First-principles data

Within DFT (r2SCAN), cubic LiCo2S4 [#227] is found to have a formation energy of -0.6 eV per atom.